| Compound | Space group | System | Functional | Nearest-neighbour distance d$_{NN}$ of Li (neighbour: As), charge 0 [Å] | Li off-site displacement, q = 0 [Å] | Nearest-neighbour distance d$_{NN}$ of Li (neighbour: As), charge -1 [Å] | Li off-site displacement, q = -1 [Å] | Nearest-neighbour distance d$_{NN}$ of Li (neighbour: As), charge -2 [Å] | Li off-site displacement, q = -2 [Å] |
|---|---|---|---|---|---|---|---|---|---|
| ordered In$_{0.25}$Al$_{0.75}$As | P$\bar{4}$3m, no. 215 | Li-for-In substitution, ordered alloy | HSE06 hybrid DFT | 2.45 | 0.05 | 2.44 | 0.06 | 2.46 | 0.01 |